compound; symmetry; theory; mean V-site bond distance (CN = 7) [angstrom]
HfWV2Si4; Pm; GGA-PBE; 2.576